With LAK on r²SCAN geometries, we obtain for an O atom (neighbours Ga at 1.83 Å (which has 3 O), Zn at 1.91 Å (4 O), Zn at 1.97 Å (4 O); 3.16 Å from the defect) at an O vacancy holding one H (charge 0; as H on metal; the missing O was bonded to 1 Ga and 2 Zn; nearest metals Ga at 1.9 Å, Zn at 1.9 Å, Zn at 2.2 Å, Zn at 3.4 Å and Ga at 3.8 Å) in InGaZnO₄ (amorphous) (remark: a learned potential made the glass; it may ionize in a larger cell; this form is never the stable one in HSE06) an atomic s spin population ρs in the PAW sphere of 0.009 electrons and an α minus β p-electron population in the atom's PAW sphere of 0.051 electrons.